Computed values

PBEsol run on monoclinic BaCu4P2 (110) (space group C2/m), 3.8 Å thick film finished: density of states within about 0.2 eV of the Fermi level = 0.269 states/eV per atom
HSE06 run on rhombohedral MgLaPt4Al2 (11-20) (space group R-3m), 10.7 Å thick film finished: density of states within about 0.2 eV of the Fermi level = 0.359 states/eV per atom
rev-vdW-DF2 run on V2GaC MAX phase (10-10), 5.0 Å thick film finished: density of states within about 0.2 eV of the Fermi level = 0.792 states/eV per atom
r²SCAN+rVV10 run on Y5GeTe4 (space group I4/m), (001) surface, 12.0 Å film finished: density of states within about 0.2 eV of the Fermi level = 0.492 states/eV per atom
HSE06 run on monoclinic CaNi2In2 (010) (space group C2/m), 8.0 Å thick film finished: density of states within about 0.2 eV of the Fermi level = 0.464 states/eV per atom
PBEsol run on tetragonal BaCuBiAs (100) (space group P4/nmm), 6.5 Å thick film (remark: doubtful) finished: density of states within about 0.2 eV of the Fermi level = 0.800 states/eV per atom
PBEsol run on tetragonal HfGaAl (100) (space group P4/nmm), 3.8 Å thick film (remark: doubtful) finished: density of states within about 0.2 eV of the Fermi level = 0.973 states/eV per atom
WC run on hexagonal BaAuSn (11-20) (space group P-6m2), 12.2 Å thick film finished: density of states within about 0.2 eV of the Fermi level = 0.597 states/eV per atom